Calculated properties

Crystal; Space group; Case; Method; Remark; Result
AuGaSe2; R-3m; -; DFT-PBEsol; -; "Hill shear modulus 13.03 GPa; VRH-averaged elastic modulus E 36.52 GPa; elastic stiffness coefficient c11 72.65 GPa; elastic stiffness coefficient c12 32.81 GPa; elastic stiffness coefficient c13 43.53 GPa; elastic stiffness coefficient c33 258.3 GPa"
cubic MgZrCu4; F-43m; -; DFT-r2SCAN; -; formation energy -0.2 eV per atom
orthorhombic Ba2HfSTe2Se; Immm; -; DFT-HSE06; -; calculated E_g 0.8 eV
hexagonal ScV2B6; P6/mmm; -; BLYP+SOC; -; N(E) within ~0.4 eV of E_F 0.324 states/eV per atom
orthorhombic TaMnNi5Rh; Pmmm; uniaxial strain ε = +0.8% along [010]; DFT-PBEsol; -; "spectral reflectance at 589 nm 64.42 %; real refractive index (589 nm) 4.300; imaginary refractive index (589 nm) 4.500; real refractive index (193 nm) 1.061; imaginary refractive index (193 nm) 2.163"
monoclinic erbium tantalate (ErTaO4); P2/c; -; DFT-PBEsol; -; total magnetic moment per atom 0.5 μ_B/atom
Cu2BiScSe4; I-42m; -; DFT-HSE06; -; V/N 26 Å^3/atom
BiNiO3; Pm-3m; -; SevenNet-l3i5 (machine-learned potential); -; Θ_D (elastic) 409.5 K
trigonal BaCa2CuSi2O8; P-3m1; -; DFT-r2SCAN; -; "spectral reflectance at 589 nm 10.26 %; real refractive index (589 nm) 1.934; imaginary refractive index (589 nm) 0.112; real refractive index (193 nm) 2.331; imaginary refractive index (193 nm) 0.149"
triclinic Zn4Cd6SeSTe8; P1; (001)-plane biaxial strain: +0.5%; Stillinger-Weber (force field); -; "strain-induced change in total energy 0.378 meV per atom; average in-plane stress (tensile positive) 0.406 GPa"
Ta2NbW5; Cmmm; -; DFT-r2SCAN; -; "D_calc 17.25 g/cm3; average nearest-neighbor distance ⟨d_NN⟩ 2.773 Å; lattice constant a 6.414 Å; unit cell dimension b 12.85 Å; c 6.419 Å"
Li3BiO4; I-42m; -; r2SCAN-L; -; V/N 12 Å^3/atom
Mg2La3Sn; Cmmm; -1.2% uniaxial strain along [010]; DFT-HSE06; -; N(E) within ~0.2 eV of E_F 0.711 states/eV per atom
layered perovskite Rb2NiF4; -; all spins aligned parallel; AM05; -; largest single-site spin moment (m_max) 1.653 μ_B
monoclinic Nb2CoSb; P2_1/m; -; PET-OMat-S (machine-learned potential); -; formation energy -0.1 eV per atom
cubic Cs2RbCuF6; Fm-3m; -; DFT-HSE06; -; total magnetic moment per atom 0.2 μ_B/atom
hexagonal Lu6NiIn2; P-62m; -; DFT-PBEsol; -; V/N 24 Å^3/atom
tetragonal indium bismuthide (InBi); P4/nmm; uniaxial strain ε = +1% along [110]; r2SCAN+rVV10; -; calculated E_g 0.0 eV
Pb3ZnSe4; R-3m; -; GFN1-xTB (tight binding); without LO-TO splitting; highest-frequency Γ mode without LO–TO splitting 189 cm⁻¹
urea (CH4N2O); P-421m; at 4 GPa; r2SCAN+rVV10; -; m_h* (harmonic average over directions) 4.153 m0
rhombohedral Hg4ZnSe2Te3; R3m; -; Stillinger-Weber (force field); -; "Hill shear modulus 16.56 GPa; VRH-averaged elastic modulus E 44.54 GPa; elastic stiffness coefficient c11 69.62 GPa; elastic stiffness coefficient c12 36.57 GPa; elastic stiffness coefficient c13 35.25 GPa; elastic stiffness coefficient c33 79.02 GPa"
trigonal LaIrSbO6; P312; -; SevenNet-l3i5 (machine-learned potential); -; "Hill shear modulus 42.24 GPa; VRH-averaged elastic modulus E 115.1 GPa; elastic stiffness coefficient c11 213.0 GPa; elastic stiffness coefficient c12 130.8 GPa; elastic stiffness coefficient c13 106.4 GPa; elastic stiffness coefficient c33 165.7 GPa"
cubic CoCu3; Pm-3m; -; PBEsol+DMFT; -; "max. long-lived d moment (PM state) 1.486 μ_B; maximum short-time (τ = 0) d-shell moment 1.768 μ_B; quasiparticle mass renormalisation 5.256"
orthorhombic HfZrO2Se2; Pmm2; at 10 GPa; DFT-PBEsol; -; lowest optical-branch frequency at the BZ center (negative for an imaginary mode) 61.60 cm⁻¹